compound, space group, case, theory, substitution energy [eV]
GaS, R-3m, "Si substituting for S, 1 in 14", r2SCAN+rVV10, 3.55